DFT results

According to r²SCAN, rutile VO2 has a D(E) averaged from about 0.4 eV below to about 0.4 eV above E_F of 0.467 states/eV per atom, a spin polarisation of the electronic states near the Fermi level of 99.60 % and a maximum atom-resolved spin moment of 0.902 μ_B.